DFT results

- CuAuGe (I-4m2, No. 119): r²SCAN formation energy -0.02 eV/atom
- CrRuO5 (C2/c, No. 15): r2SCAN+rVV10 formation energy -1.48 eV/atom
- BaMnO3 (barium manganite) (Pm-3m, No. 221): r2SCAN+U formation energy -2.39 eV/atom
- Sc2Ge (P-62m, No. 189): r²SCAN formation energy -0.78 eV/atom
- In4(C4H10S)F12·H2O (P1, No. 1): r²SCAN formation energy -1.45 eV/atom
- NaBa2B17C (P4mm): r²SCAN formation energy -0.38 eV/atom
- Lu3O4 (P-1, No. 2): r2SCAN+rVV10 formation energy -3.69 eV/atom
- InGa5N4 (C2/m, No. 12): r²SCAN formation energy -0.48 eV/atom
- CoF3 (cobalt(III) fluoride) (Cmmm, No. 65): r2SCAN+U formation energy -2.10 eV/atom; vs measured: CoF3 (rhombic): formation enthalpy -2.1 eV/atom
- Pd5C3Bi (Cm): r²SCAN formation energy -0.09 eV/atom
- Ni6Pd8In (P-3, No. 147): r²SCAN formation energy -0.10 eV/atom
- Y4Fe6NiSi9 (C2, No. 5): r²SCAN formation energy -0.57 eV/atom
- SrMo2O6 (P1, No. 1): r²SCAN formation energy -2.48 eV/atom
- TiSnO4 (Pmc21, No. 26): r²SCAN formation energy -2.48 eV/atom
- Mg3Mo (Cmcm, No. 63): r²SCAN formation energy 0.26 eV/atom
- BiPtS3 (P3, No. 143): r2SCAN+rVV10 formation energy -0.40 eV/atom